First-principles data

1. CdSnGe2O7 (C2), -1.6% biaxial strain in the (001) plane: PBEsol electron effective mass 0.24 mₑ
2. SiGe₃O₈ (C2), ε_[100] = +3%, uniaxial: r2SCAN electron effective mass 0.50 mₑ
3. Li2MgSi2O6 (R-3), at 9 GPa: PBE electron effective mass 0.51 mₑ
4. hexagonal La₂O₃: PBEsol (remark: doubtful) electron effective mass 1.35 mₑ
5. indium aluminum nitride (InAl₅N₆) (Cm), -1.5% [100] uniaxial strain, lateral dimensions fixed: PBEsol+D3(BJ) electron effective mass 0.32 mₑ
6. Sb₂Te₃, 2D sheet, biaxial strain ε_∥ = +3%: PBEsol+D3(BJ) electron effective mass 0.09 mₑ
7. PtHfS₂Se₂ (P2/m): PBE+D3(BJ) (remark: doubtful) electron effective mass 0.44 mₑ
8. yttrium niobium oxide (Y₃NbO₇) (Cmmm), at 10 GPa: GLLB-SC (remark: doubtful) electron effective mass 1.09 mₑ
9. Sn₂Ge₂SSe₃ (Pm): r2SCAN+rVV10 electron effective mass 0.32 mₑ
10. alpha-quartz SiO₂: r2SCAN electron effective mass 0.50 mₑ [experiment: SiO2 (amorphous): electron mass 0.5 m_e (film, tunnelling effective mass, thermally grown thin oxide, Fowler-Nordheim tunnelling)]
11. indium gallium aluminum sulfide (In₂GaAlS₆) (R3): PBE electron effective mass 0.09 mₑ
12. BiPTa₂O₄S₄, 2D sheet: PBEsol electron effective mass 0.63 mₑ